Simulation summary

Q: What does rMS-RPBEl give for the (100) surface of Zn2Cr3O8 (C2/m) (4.7 Å film) (remark: doubtful: it includes the strain energy of another functional's geometry)?
A: The surface energy is 0.48 J/m2.

Q: What does HSE06 give for a (010)-oriented surface of beryllium mercury zinc selenide Be2HgZnSe4 (Cm, monoclinic) (film thickness 5.8 Å)?
A: The surface energy is 0.26 J/m2.

Task: estimate the HSE06 result for a (001)-oriented surface of Ca-Pt-Au compound Ca4PtAu (C2/c, monoclinic) (film thickness 8.2 Å) (remark: doubtful: it includes the strain energy of another functional's geometry).
Answer: surface energy 0.68 J/m2

Q: What does MACE-MPA-0 (machine-learned potential) give for a (10-10)-oriented surface of cobalt gallium germanide Co2Ga2Ge (P-3m1, trigonal) (film thickness 13.7 Å)?
A: The surface energy is 1.67 J/m2.

Task: estimate the MS-PBEl result for a (100)-oriented surface of calcium palladium antimonide Ca2Pd3Sb2 (C2/m, monoclinic) (film thickness 14.9 Å) (remark: doubtful: it includes the strain energy of another functional's geometry).
Answer: surface energy 0.70 J/m2

Q: What does PET-MAD-S 1.6 (machine-learned potential) give for the (001) surface of Cu2InSn (Pmmn) (7.1 Å film)?
A: The surface energy is 0.81 J/m2.

Task: estimate the PBEsol result for a (101)-oriented surface of Nb-Cu compound Nb2Cu (I4/mcm, tetragonal) (film thickness 3.8 Å).
Answer: surface energy 2.36 J/m2

Task: estimate the HISS result for a (100)-oriented surface of zirconium cobalt germanide ZrCo4Ge6 (I-42m, tetragonal) (film thickness 9.2 Å) (remark: doubtful: it includes the strain energy of another functional's geometry).
Answer: surface energy 1.83 J/m2

Q: What does EAM (force field) give for a (100)-oriented surface of Mg-Ni compound MgNi5 (Cmmm, orthorhombic) (film thickness 10.7 Å)?
A: The surface energy is 1.12 J/m2.

Q: What does MACE-MPA-0 (machine-learned potential) give for an OsCs2O2Cl4(100) slab (I4/mmm, tetragonal) (film thickness 7.2 Å)?
A: The surface energy is 0.08 J/m2.

Q: What does r2SCAN give for the (10-11) surface of Cu2Sb3 (R-3c) (5.6 Å film) (remark: doubtful: it includes the strain energy of another functional's geometry)?
A: The surface energy is 0.37 J/m2.

Q: What does HSE06 give for a (110)-oriented surface of Y-Ru-Ag compound Y5RuAg4 (P4/mmm, tetragonal) (film thickness 9.9 Å) (remark: doubtful: it includes the strain energy of another functional's geometry)?
A: The surface energy is 1.12 J/m2.

Q: What does PBEsol give for the (11-20) surface of UCuGa (P63/mmc) (9.1 Å film)?
A: The surface energy is 1.61 J/m2.

Task: estimate the PET-OMAD-S (machine-learned potential) result for the (11-20) surface of GaAl3N3As (P3m1) (4.9 Å film).
Answer: surface energy 1.08 J/m2

Q: What does MACE-MPA-0 (machine-learned potential) give for a (110)-oriented surface of Rh-Pd compound Rh5Pd (P4/mmm, tetragonal) (film thickness 5.7 Å)?
A: The surface energy is 2.17 J/m2.

Task: estimate the r2SCAN result for the (11-20) surface of Zr3C (R-3m) (9.7 Å film).
Answer: surface energy 2.11 J/m2